Calculated properties

hexagonal ZrSiC2 (P6_3mc, no. 186) was studied in GGA-PBE, where its energy of formation equals -0.01 eV/atom.

tetragonal cesium silver antimony chloride (Cs2AgSbCl6) (P4/mmm, no. 123) was studied in PET-MAD-S 1.6 (machine-learned potential), where its energy of formation equals -1.49 eV/atom.

cubic BaSrHf2O6 (Fm-3m, no. 225) was studied in GGA-PBE (remark: doubtful: it includes the strain energy of another functional's geometry), where its energy of formation equals -3.39 eV/atom.

AgInS2 (R3m) was studied in PET-OMat-S (machine-learned potential), where its energy of formation equals -0.37 eV/atom.

Within optB88-vdW, monoclinic In2GaAlN4 (Pm, no. 6) is found to have an energy of formation of -0.58 eV/atom.

Within GGA-PBEsol, orthorhombic Cr3Fe3Ga2 (Amm2, no. 38) is found to have an energy of formation of 0.00 eV/atom.

Within GGA-PBE, W2SeTe3 (P3m1) (remark: doubtful: it includes the strain energy of another functional's geometry) is found to have an energy of formation of -0.17 eV/atom.

rhombohedral Zn2LaSbO6 (R-3, no. 148) was studied in GGA-PBEsol, where its energy of formation equals -2.05 eV/atom.

tetragonal Fe6PtNi (P4/mmm, no. 123) was studied in SCAN (remark: doubtful: it includes the strain energy of another functional's geometry), where its energy of formation equals -0.17 eV/atom.

tetragonal Zr3Si (P4_2/n, no. 86) was studied in r²SCAN, where its energy of formation equals -0.61 eV/atom. In experiments on it, the formation enthalpy is -52 kcal/mol (single crystal, 298.15 K).

cubic AgSe3 (Im-3m, no. 229) was studied in GGA-PBE, where its energy of formation equals 0.04 eV/atom.

Within r²SCAN+rVV10, CuC2N2S2 (P-1) (remark: doubtful: it includes the strain energy of another functional's geometry) is found to have an energy of formation of 0.18 eV/atom.

Within optB88-vdW, orthorhombic IrNiGe (Pmn2_1, no. 31) is found to have an energy of formation of -0.12 eV/atom.

orthorhombic Ga2PSb (Ima2, no. 46) was studied in GGA-PBEsol, where its energy of formation equals -0.19 eV/atom.

rhombohedral CdBe4S5 (R3m, no. 160) was studied in r²SCAN, where its energy of formation equals -1.04 eV/atom.

Ge2SnSiO8 (Immm) was studied in GGA-PBEsol, where its energy of formation equals -1.97 eV/atom.

monoclinic Cd3ZnSe4 (Pc, no. 7) was studied in GGA-PBEsol, where its energy of formation equals -0.58 eV/atom.

tetragonal TaIrCoAl (P4mm, no. 99) was studied in GGA-PBEsol, where its energy of formation equals -0.60 eV/atom.

Within GGA-PBE, rhombohedral Cd2In3GaO8 (R-3m, no. 166) is found to have an energy of formation of -1.48 eV/atom.

trigonal Si2CGe (P3m1, no. 156) was studied in DFT-LDA (remark: doubtful: it includes the strain energy of another functional's geometry), where its energy of formation equals 0.37 eV/atom.

rhombohedral Y2LuScO6 (R3, no. 146) (R3 order with 50% unlike pairs) was studied in GGA-PBE, where its energy of formation equals -3.57 eV/atom.

Within PBE+U, triclinic Cr4Cu3O8 (P-1, no. 2) is found to have an energy of formation of -1.51 eV/atom.

Within GGA-PBE, rhombohedral TaSi4CGe4 (R3m, no. 160) is found to have an energy of formation of 0.37 eV/atom.

Within GGA-PBEsol, orthorhombic Zr2TiSiO8 (Cmmm, no. 65) (remark: doubtful: it includes the strain energy of another functional's geometry) is found to have an energy of formation of -3.08 eV/atom.